Simulation summary

| crystal | case | method | remark | result |
|---|---|---|---|---|
| gaseous ZnCl(Me-amd) | name: chloro(N,N'-dimethylacetamidinato)zinc | binary-encounter-Bethe (BEB) theory on G0W0 levels//ωB97X-D3(BJ) | not checked against measurements | electron-impact ionisation rate coefficient for Maxwellian electrons at kT = 2 eV 6e-16 m³/s; electron-impact ionisation rate coefficient for Maxwellian electrons at kT = 3 eV 4.4e-15 m³/s; electron-impact ionisation rate coefficient for Maxwellian electrons at kT = 5 eV 2.7e-14 m³/s; electron-impact ionisation rate coefficient for Maxwellian electrons at kT = 10 eV 1.4e-13 m³/s |
| gaseous MgMeCl | name: chloro(methyl)magnesium | binary-encounter-Bethe (BEB) theory on G0W0 levels//ωB97X-D3(BJ) | not checked against measurements | electron-impact ionisation rate coefficient for Maxwellian electrons at kT = 2 eV 2.9e-16 m³/s; electron-impact ionisation rate coefficient for Maxwellian electrons at kT = 3 eV 2.5e-15 m³/s; electron-impact ionisation rate coefficient for Maxwellian electrons at kT = 5 eV 1.6e-14 m³/s; electron-impact ionisation rate coefficient for Maxwellian electrons at kT = 10 eV 7.8e-14 m³/s |
| gaseous Te(tBu) | name: (tert-butyl)tellurium | binary-encounter-Bethe (BEB) theory on G0W0 levels//ωB97X-D3(BJ) | not checked against measurements | electron-impact ionisation rate coefficient for Maxwellian electrons at kT = 2 eV 1.1e-15 m³/s; electron-impact ionisation rate coefficient for Maxwellian electrons at kT = 3 eV 6.6e-15 m³/s; electron-impact ionisation rate coefficient for Maxwellian electrons at kT = 5 eV 3.4e-14 m³/s; electron-impact ionisation rate coefficient for Maxwellian electrons at kT = 10 eV 1.5e-13 m³/s |
| gaseous ZrClBr | name: bromochlorozirconium | binary-encounter-Bethe (BEB) theory on G0W0 levels//ωB97X-D3(BJ) | not checked against measurements | electron-impact ionisation rate coefficient for Maxwellian electrons at kT = 2 eV 8.6e-16 m³/s; electron-impact ionisation rate coefficient for Maxwellian electrons at kT = 3 eV 5.3e-15 m³/s; electron-impact ionisation rate coefficient for Maxwellian electrons at kT = 5 eV 2.8e-14 m³/s; electron-impact ionisation rate coefficient for Maxwellian electrons at kT = 10 eV 1.2e-13 m³/s |
| gaseous GeO(OH) | name: hydroxooxogermanium | binary-encounter-Bethe (BEB) theory on G0W0 levels//ωB97X-D3(BJ) | not checked against measurements | electron-impact ionisation rate coefficient for Maxwellian electrons at kT = 2 eV 1.2e-16 m³/s; electron-impact ionisation rate coefficient for Maxwellian electrons at kT = 3 eV 1.1e-15 m³/s; electron-impact ionisation rate coefficient for Maxwellian electrons at kT = 5 eV 8e-15 m³/s; electron-impact ionisation rate coefficient for Maxwellian electrons at kT = 10 eV 4.4e-14 m³/s |
| gaseous MoOCl(OtBu) | name: (tert-butoxo)chlorooxomolybdenum | binary-encounter-Bethe (BEB) theory on G0W0 levels//ωB97X-D3(BJ) | not checked against measurements | electron-impact ionisation rate coefficient for Maxwellian electrons at kT = 2 eV 4.8e-16 m³/s; electron-impact ionisation rate coefficient for Maxwellian electrons at kT = 3 eV 4.1e-15 m³/s; electron-impact ionisation rate coefficient for Maxwellian electrons at kT = 5 eV 2.8e-14 m³/s; electron-impact ionisation rate coefficient for Maxwellian electrons at kT = 10 eV 1.5e-13 m³/s |
| gaseous W(OMe)4 | name: tetramethoxotungsten | binary-encounter-Bethe (BEB) theory on G0W0 levels//ωB97X-D3(BJ) | not checked against measurements | electron-impact ionisation rate coefficient for Maxwellian electrons at kT = 2 eV 1.4e-15 m³/s; electron-impact ionisation rate coefficient for Maxwellian electrons at kT = 3 eV 7.8e-15 m³/s; electron-impact ionisation rate coefficient for Maxwellian electrons at kT = 5 eV 4e-14 m³/s; electron-impact ionisation rate coefficient for Maxwellian electrons at kT = 10 eV 1.9e-13 m³/s |
| gaseous CrBr2 | name: chromium dibromide | binary-encounter-Bethe (BEB) theory on G0W0 levels//ωB97X-D3(BJ) | not checked against measurements | electron-impact ionisation rate coefficient for Maxwellian electrons at kT = 2 eV 4e-16 m³/s; electron-impact ionisation rate coefficient for Maxwellian electrons at kT = 3 eV 3.3e-15 m³/s; electron-impact ionisation rate coefficient for Maxwellian electrons at kT = 5 eV 2.1e-14 m³/s; electron-impact ionisation rate coefficient for Maxwellian electrons at kT = 10 eV 9.7e-14 m³/s |
| gaseous AlHCl2 | name: dichlorohydridoaluminium | binary-encounter-Bethe (BEB) theory on G0W0 levels//ωB97X-D3(BJ) | not checked against measurements | electron-impact ionisation rate coefficient for Maxwellian electrons at kT = 2 eV 1.5e-16 m³/s; electron-impact ionisation rate coefficient for Maxwellian electrons at kT = 3 eV 1.6e-15 m³/s; electron-impact ionisation rate coefficient for Maxwellian electrons at kT = 5 eV 1.3e-14 m³/s; electron-impact ionisation rate coefficient for Maxwellian electrons at kT = 10 eV 7e-14 m³/s |
| gaseous GeBr2I2 | name: dibromodiiodogermane | binary-encounter-Bethe (BEB) theory on G0W0 levels//ωB97X-D3(BJ) | not checked against measurements | electron-impact ionisation rate coefficient for Maxwellian electrons at kT = 2 eV 9.1e-16 m³/s; electron-impact ionisation rate coefficient for Maxwellian electrons at kT = 3 eV 7.1e-15 m³/s; electron-impact ionisation rate coefficient for Maxwellian electrons at kT = 5 eV 4.3e-14 m³/s; electron-impact ionisation rate coefficient for Maxwellian electrons at kT = 10 eV 1.9e-13 m³/s |
| gaseous InEt3 | name: triethylindium | binary-encounter-Bethe (BEB) theory on G0W0 levels//ωB97X-D3(BJ) | not checked against measurements | electron-impact ionisation rate coefficient for Maxwellian electrons at kT = 2 eV 7.9e-16 m³/s; electron-impact ionisation rate coefficient for Maxwellian electrons at kT = 3 eV 5.7e-15 m³/s; electron-impact ionisation rate coefficient for Maxwellian electrons at kT = 5 eV 3.4e-14 m³/s; electron-impact ionisation rate coefficient for Maxwellian electrons at kT = 10 eV 1.7e-13 m³/s |
| gaseous Au(OH) | name: hydroxogold | binary-encounter-Bethe (BEB) theory on Hartree-Fock orbitals with an ωB97M-V threshold | not checked against measurements | electron-impact ionisation rate coefficient for Maxwellian electrons at kT = 2 eV 2e-16 m³/s |